Simulation summary

DFT (r2SCAN) predicts that Ag3Hf2F14 (P-1) has an electron density of states mass of 6.1 m_e, an effective density of conduction states at 300 K of 3.8e+20 per cm³, a distance to the next conduction band of its spin of 0.07 eV, a hole mass of 8.4 m_e, a hole density of states mass of 5.9 m_e and an effective density of valence states at 300 K of 3.6e+20 per cm³.